First-principles data

1. Cu₂Ga₃ (P3̄m1), [0001] axis strained by +2.25%, remaining dimensions unchanged: PBEsol (remark: without LO-TO splitting) highest optical phonon frequency at Γ 205 cm-1
2. Ba₂IrO₄ (I4/mmm), biaxial ε_∥ = -0.5%, (110) plane: r²SCAN (remark: without LO-TO splitting) highest optical phonon frequency at Γ 556 cm-1
3. MgSc₃O (Pm3̄m), applied [110]–[001] shear of +4.5%: r2SCAN-L DOS near E_F (about ±0.2 eV) 0.553 states/eV per atom, strain energy 8.955 meV per atom, shear stress σ_s 3.516 GPa
4. InSb, uniaxially strained by +1.2% along [110]: r²SCAN theoretical density 5.544 g/cc, mean distance to the closest neighbouring atom 2.840 angstrom, shortest bond length from In to its first coordination sphere 2.840 angstrom, longest In bond length in the first coordination shell 2.849 angstrom, average lateral strain -0.309 % [expt.: unstrained InSb (F-43m): density 5.78 g/cm³ (300 K)]
5. CaIrSn (P4/nmm), at 4.5 gigapascals: HSE06 lowest optical-branch frequency at the BZ center (negative for an imaginary mode) 97.37 cm-1
6. CdIn₂GeAs₄ (I4̄2m): PBEsol atomic volume 26.6 Å3/atom
7. CuNi₂InSb (P3m1): PBEsol+DMFT maximum long-time d-shell magnetic moment in the paramagnetic phase 0.044 Bohr magnetons, maximum instantaneous local moment of a d shell 0.952 Bohr magnetons, mass enhancement m*/m 1.202
8. Ti₆BP₂ (P6̄2m): MACE-MPA-0 (machine-learned potential) atomic volume 13.9 Å3/atom